Simulation summary

formula; space group; case; theory; remark; result
IrTi5; P4/mmm, no. 123; -; GGA-PBEsol; -; "D(E) averaged from about 0.2 eV below to about 0.2 eV above E_F 1.245 states/eV per atom; Voigt–Reuss–Hill shear modulus 61.62 GPa; Young's modulus (Voigt–Reuss–Hill average) 161.5 GPa; elastic stiffness c11 237.7 GPa; elastic stiffness c12 96.08 GPa; elastic stiffness c13 117.4 GPa"
TaZr2N3; Immm, no. 71; -; AM05; -; D(E) averaged from about 0.2 eV below to about 0.2 eV above E_F 0.360 states/eV per atom
V2Cr3; I4/mmm; -1% biaxial strain in the (110) plane; r²SCAN; -; "D(E) averaged from about 0.2 eV below to about 0.2 eV above E_F 0.630 states/eV per atom; strain energy E_s 2.467 meV atom⁻¹; average in-plane stress (tensile positive) -3.343 GPa"
AuAgS2; C2/m, no. 12; +2% [100] uniaxial strain, lateral dimensions fixed; rVV10; -; "D(E) averaged from about 0.2 eV below to about 0.2 eV above E_F 0.100 states/eV per atom; strain energy E_s 1.097 meV atom⁻¹; uniaxial stress (tension positive) 0.803 GPa"
Ni5Ta; F-43m, no. 216; uniaxial [111] strain of -2.4%; HSEsol; -; "D(E) averaged from about 0.2 eV below to about 0.2 eV above E_F 0.430 states/eV per atom; strain energy E_s 5.562 meV atom⁻¹; uniaxial stress (tension positive) -7.348 GPa"
MgPd5; P-62m, no. 189; -; mBEEF; doubtful; D(E) averaged from about 0.2 eV below to about 0.2 eV above E_F 1.186 states/eV per atom
La2InTe; P4/mmm; -; TM; -; "D(E) averaged from about 0.2 eV below to about 0.2 eV above E_F 0.779 states/eV per atom; avg. Fermi velocity v_F 3.478 10⁵ m/s"
V3Ti2C4; C2/m, no. 12; 8 GPa; r2SCAN+D3(BJ); -; D(E) averaged from about 0.2 eV below to about 0.2 eV above E_F 0.391 states/eV per atom
Al2Ta; Cmmm, no. 65; -; rMS-RPBEl; -; D(E) averaged from about 0.2 eV below to about 0.2 eV above E_F 0.470 states/eV per atom
GaCa2Sr; P4/mmm, no. 123; -; HSE; -; "D(E) averaged from about 0.2 eV below to about 0.2 eV above E_F 0.729 states/eV per atom; Voigt–Reuss–Hill shear modulus 14.80 GPa; Young's modulus (Voigt–Reuss–Hill average) 35.93 GPa; elastic stiffness c11 43.67 GPa; elastic stiffness c12 7.45 GPa; elastic stiffness c13 13.50 GPa"
Ir2MoSi2; P-3m1, no. 164; -; vdW-DF-cx; -; D(E) averaged from about 0.2 eV below to about 0.2 eV above E_F 0.798 states/eV per atom
SnAuAg; F-43m, no. 216; -; r²SCAN; -; "D(E) averaged from about 0.2 eV below to about 0.2 eV above E_F 0.361 states/eV per atom; avg. Fermi velocity v_F 11.45 10⁵ m/s; polarization-averaged intraband plasma energy 7.516 eV; orientationally averaged ρλ figure of merit 10.13 10⁻¹⁶ Ω m²"